Calculated properties

formula & system & method & remark & result \\
\hline
reaction CH3C(O)OOH + GeH2(OH)(SiH3) → CH3COOH + GeH2(OH)(OSiH3) in aqueous solution & 1 M undissociated species in pure water, implicit solvent only & ωB97M-V/SMD//B3LYP-D4 & checked against only a few measurements & reaction free energy at 25 °C -454.2 kJ mol⁻¹; electronic reaction energy -461.7 kJ mol⁻¹ \\
the aqueous reaction H2O2 + Si(OH)3(OHfF3) → HfF3(OOH) + Si(OH)4 & undissociated molecules at 1 mol/L in pure water, no explicit solvent & r2SCAN-D4/SMD//B3LYP-D4 & checked against only a few measurements & reaction free energy at 25 °C -1.6 kJ mol⁻¹ \\
reaction HF + Si(NH2)3(OSiF3) → SiF4 + Si(OH)(NH2)3 in aqueous solution & 1 M undissociated species in pure water, implicit solvent only & LC-ωPBE-D3(BJ)/SMD//B3LYP-D4 & checked against only a few measurements; the continuum hydrates HF too weakly & reaction free energy at 25 °C 2.9 kJ mol⁻¹ \\
the aqueous reaction HF + SiH(GeH3)2(SiH3) → SiHF(GeH3)2 + SiH4 & undissociated molecules at 1 mol/L in pure water, no explicit solvent & DLPNO-CCSD(T)/CBS//B3LYP-D4 plus ωB97M-V/SMD solvation & checked against only a few measurements; the continuum hydrates HF too weakly & reaction free energy at 25 °C -88.9 kJ mol⁻¹ \\
the aqueous reaction HF + SiF2(OH)2 → H2O + SiF3(OH) & undissociated molecules at 1 mol/L in pure water, no explicit solvent & ωB97M-V/C-PCM//B3LYP-D4 & checked against only a few measurements & reaction free energy at 25 °C -17.2 kJ mol⁻¹ \\
the aqueous reaction H2O2 + SiH2(OH)(SiH2F) → H2O + SiH2(OH)(OSiH2F) & undissociated molecules at 1 mol/L in pure water, no explicit solvent & DLPNO-CCSD(T)/CBS//B3LYP-D4 plus ωB97M-V/SMD solvation & checked against only a few measurements & reaction free energy at 25 °C -581.4 kJ mol⁻¹ \\
reaction HF + SiF2(OH)(CH2SiH3) → SiH3(CH3) + SiF3(OH) in aqueous solution & 1 M undissociated species in pure water, implicit solvent only & PBE0-D3(BJ)/SMD//B3LYP-D4 & checked against only a few measurements; the continuum hydrates HF too weakly & reaction free energy at 25 °C -102.5 kJ mol⁻¹ \\
the aqueous reaction HF + Ge(OH)(GeH3)2(SiH3) → GeF(OH)(GeH3)2 + SiH4 & undissociated molecules at 1 mol/L in pure water, no explicit solvent & ωB97M-V/SMD//B3LYP-D4 & checked against only a few measurements; the continuum hydrates HF too weakly & reaction free energy at 25 °C -62.9 kJ mol⁻¹; electronic reaction energy -54.0 kJ mol⁻¹ \\
reaction H2O2 + SiH3(GeH3) → H2O + SiH2(OH)(GeH3) in aqueous solution & 1 M undissociated species in pure water, implicit solvent only & DLPNO-CCSD(T)/CBS//B3LYP-D4 plus ωB97M-V/SMD solvation & checked against only a few measurements & reaction free energy at 25 °C -419.1 kJ mol⁻¹ \\
reaction H2O2 + GeF(OH)2(OSiH3) → GeF(OH)2(OOH) + SiH3(OH) in aqueous solution & 1 M undissociated species in pure water, implicit solvent only & ωB97M-V/SMD//B3LYP-D4 & checked against only a few measurements & reaction free energy at 25 °C 23.1 kJ mol⁻¹; electronic reaction energy 24.2 kJ mol⁻¹ \\
the aqueous reaction H2O2 + Si(GeH3)2(SiH3)(SiH2OH) → H2O + Si(GeH3)2(SiH3)(OSiH2OH) & undissociated molecules at 1 mol/L in pure water, no explicit solvent & r2SCAN-D4/SMD//B3LYP-D4 & checked against only a few measurements & reaction free energy at 25 °C -488.9 kJ mol⁻¹ \\
aqueous-phase process Si(NH2)2(OSiH3)(NHSiH3) + H3PO4 → SiH3(NH2) + Si(NH2)2(OSiH3)(OP(O)(OH)2) & 1 M undissociated species in pure water, implicit solvent only & LC-ωPBE-D3(BJ)/SMD//B3LYP-D4 & checked against only a few measurements & reaction free energy at 25 °C -60.3 kJ mol⁻¹ \\